1. BaZrO3 (I4/mcm, no. 140), under uniaxial strain of -1% in the [001] direction: r²SCAN calculated smallest direct gap 3.830 eV [lab value: unstrained BaZrO3 (cubic perovskite, Pm-3m): smallest direct gap = 5.3 eV (Γ-Γ)]